| Crystal | System | Functional | Remark | Transition level above valence band of amorphous Si3N4 (0/-2) [eV] |
|---|---|---|---|---|
| C on Si's site near the interface of SiO2 on Si3N4 | 1.8 Å into the amorphous SiO2 from interface 2, at a site bonded to 1 N + 3 O | TASK | one site in one model; includes a wider rearrangement of the stack; its depth differs with its charge; the same calculation in HSE06 missed its lab check | 3.78 |